DFT results

With MPB, on r2SCAN with the gap of HSE06, we obtain for Sr3AlAs3 [Cmce, No. 64] a minimum waveguide pitch (two guides, λ = 1310 nm) of 1114 nm. Calculations on Y2Zr2N3 [R-3m, No. 166] with r²SCAN (remark: the magnetic order is undecided) yield a total magnetic moment per atom of 0.04 Bohr magnetons per atom. With r²SCAN, we obtain for LiY6Ni2 [Immm, No. 71] a total magnetic moment per atom of 0.04 Bohr magnetons per atom. With r²SCAN, we obtain for the (11-20) surface of HoMg2Co9 [R-3m] a work function φ of 4.01 eV. Calculations on SiSe [P21/c] with HSE06 yield a computed lowest direct bandgap of 1.00 eV and a bandgap calculated with spin–orbit coupling (SOC) of 0.99 eV. With r2SCAN+U, we obtain for MnAlGeO5 [Pnnm, No. 58] a total magnetic moment per atom of 0.00 Bohr magnetons per atom. With optB86b-vdW, we obtain for YAgSb2 [P4/nmm] a computed band gap of 0.00 eV. With optB86b-vdW, we obtain for geikielite (MgTiO3) [R-3] a total magnetic moment per atom of 0.00 Bohr magnetons per atom. With r²SCAN, we obtain for SmPdGa [Pnma, No. 62] a minimum over directions of the phonon-limited resistivity ρ at 300 K (r2SCAN, with SOC correction if any) of 50.56 μΩ·cm. Calculations on Al2SiTe [I-42d] with derived from AMSET without the carriers' screening of phonons (r2SCAN's bands fitted to HSE06's, with spin-orbit coupling), and from the phonons' Boltzmann equation (r2SCAN+rVV10) yield a maximum p-type thermoelectric figure of merit at 900 K (κ_L scaled from 300 K) of 0.55. Calculations on Zn3TeSe2 [Cc, No. 9] with r2SCANh yield a computed lowest direct bandgap of 2.29 eV, a bandgap calculated with spin–orbit coupling (SOC) of 2.12 eV, a volumetric mass density of 5.43 g/cc and an energy relative to the most stable decomposition products of 16 meV/atom. Calculations on NiAs-type magnesium telluride with r²SCAN yield an ion-clamped dielectric constant (r²SCAN) of 7.60. With r²SCAN, we obtain for a Fe2Co3Ga(10-13) slab [P-3m1, No. 164] a work function φ of 4.62 eV. With r²SCAN, we obtain for a BaBS3(102) slab [P21/c, No. 14] a valence band maximum below the vacuum level of 5.24 eV. With HSE06, we obtain for Ga2Se5 [I4/m] a computed band gap of 2.33 eV. Calculations on a HgZn2Te3(33-1) slab [Cc, No. 9] with r²SCAN yield an E_surf of 0.26 J/m2. With PBEsol, for the best-conducting or the mean polarisation, we obtain for ScTi2O5 [C2/c, No. 15] (wavelength: 633, thickness: 10) a lowest plasmon energy for the most conductive or the average polarisation of 1.31 eV. Calculations on Pm6CdIn5 [Immm] with r2SCAN, with independent particles yield an extinction coefficient k of the film at 248 nm of 1.82 and a thin-film refractive index (n) at λ = 248 nm of 1.35. Calculations on Sb2TeS2 [R-3m, No. 166] with HSE06+D3 yield a computed lowest direct bandgap of 1.21 eV, a bandgap calculated with spin–orbit coupling (SOC) of 1.03 eV, a volumetric mass density of 5.65 g/cc and an energy relative to the most stable decomposition products of 115 meV/atom. Calculations on Ba8Bi10O27 [R-3, No. 148] with r2SCAN, with independent particles yield an extinction coefficient k of the film at 248 nm of 0.89 and a thin-film refractive index (n) at λ = 248 nm of 2.10. Calculations on Li3SbS4 (lithium tetrathioantimonate) [Pmn21, No. 31] with r²SCAN yield a volume of 21.9 Å3/atom. With PBEsol, with HSE06's band energies, we obtain for arsenopyrite-type RuSbS a share of electron resistivity from LA and TA phonon scattering (nearest 5%) of 10 %, a momentum relaxation time τ_m of electrons of 21 fs, a best-axis electron mobility from a full-matrix-element calculation of 30 cm² V⁻¹ s⁻¹, an absolute value of the Seebeck coefficient S at n = 10¹⁸ cm⁻³ (n-type, same model) of 530 μV K⁻¹, a m*_DOS (electrons, HSE06 bands) of 2.07 m_e and a hole momentum relaxation time of 59 fs. Calculations on K2AgRhCl6 [P-3m1, No. 164] with r2SCAN+rVV10 yield a compression modulus of 17 GPa. Calculations on Sr3Fe2MoO9 [C2/m, No. 12] with HSE06 yield a computed band gap of 2.28 eV.